First-principles data

Calculations on a neutral Cs vacancy in Cs2LiCoC6N6 (Fm-3m) (32-atom cell, from the pure elements) with DFT-PBEsol yield a formation enthalpy of 5.44 eV.
With SCAN+rVV10, we obtain for Pd on the Ir site in Ti-Fe-Ir-Ga compound TiFeIrGa (F-43m) (on 1 of 8 sublattice sites) (remark: doubtful) a total spin moment m_s of the cell of 1.094 μ_B and a maximum atom-resolved spin moment of 0.816 μ_B.
Calculations on Br on the S site (site 2 of 2) in Y6As2PS3 (P-1) (on 1 of 9 sublattice sites) with r²SCAN+D3(BJ)-ATM yield a ΔE_sub of 2.09 eV.
With DFT-HSE06, we obtain for Ca substituting for Y (site 1 of 2) in Y2Te3 (Fddd) (1 in 16) a calculated largest eigenvalue gap in the neighborhood of the Fermi level of 1.227 eV and a calculated HOMO-LUMO gap of 0.000 eV.
Calculations on Al on the Zn site (site 4 of 5) in MgZn5S3Se3 (Cm) (on 1 of 15 sublattice sites) with DFT-r2SCAN yield a cell length a of 14.58 Å, a b-axis lattice constant of 3.974 Å, a lattice parameter c of 9.392 Å, an average distance from the impurity site to the 4 nearest atoms of 2.412 Å and a relative change in mean atomic volume of 1.050 %.
With DFT-PBEsol, we obtain for Ti4AuAsN2 (P-6m2) an average DOS within approximately ±0.4 eV of the Fermi level of 0.520 states/eV per atom.
Calculations on a neutral In monovacancy (site 1 of 5) in In5GaTeSe5 (P3m1) (supercell of 36 atoms) with r²SCAN+D3(BJ) (remark: doubtful: the moment doesn't fit the electron count, so bands are partly filled on this k-mesh) yield a calculated HOMO-LUMO gap of 0.000 eV.
With DFT-PBEsol, we obtain for a neutral Sr-on-La antisite (site 2 of 3) in SrLa3Au4 (P4/mmm) (32-atom cell) an average DOS within approximately ±0.4 eV of the Fermi level of 0.778 states/eV per atom.
With HSE06+D3(BJ), we obtain for an isolated sheet of MoReS3Te (Pmn21) (4 ML) (remark: doubtful) a work function of 4.43 eV.
Calculations on Mn on the W site in scheelite-type barium tungstate (I41/a) (on 1 of 4 sublattice sites) with DFT-r2SCAN yield a cell length a of 5.580 Å, a lattice parameter c of 12.80 Å, an average distance from the impurity site to the 4 nearest atoms of 1.645 Å and a relative change in mean atomic volume of -1.337 %.
Calculations on InAl3As4 (Pmm2) with PET-OMat-S (machine-learned potential) yield a modulus of rigidity (Hill average) of 35.38 GPa, a Hill Young's modulus E_H of 89.21 GPa, a ν (Hill average) of 0.261, an empirically predicted hardness H_V of 5.343 GPa, a longitudinal acoustic velocity (polycrystalline average) of 5.143 km s⁻¹ and an aggregate shear-wave velocity V_S of 2.926 km s⁻¹.
Calculations on CaNi4Sb2 (I4/mcm) with r²SCAN+rVV10 yield a mean atomic volume of 16.0 Å³/atom.
With DFT-PBEsol, we obtain for the Sc-Hf-Rh-Zn compound ScHfRhZn (P4mm) a mean atomic volume of 17.1 Å³/atom.
Calculations on nickel tin antimonide (NiSn4Sb5) (Fmmm) with DFT-HSE06 yield an average DOS within approximately ±0.4 eV of the Fermi level of 0.451 states/eV per atom.
Calculations on a (100) slab of lead tin sulfide (Pb2SnS3) (approx. thickness: 8 Å, orientation: {110} (parent cubic basis), substitution: Cd for outermost Pb) with vdW-DF3-opt1 yield an ionization energy of 5.23 eV.
With DFT-PBEsol, we obtain for Sn substituting for Al in Nb4AlC2 (Cmcm) (1 in 4) (remark: doubtful: it relaxed to a cell whose proportions differ from the given one's by over 8%) an average DOS within approximately ±0.4 eV of the Fermi level of 0.446 states/eV per atom.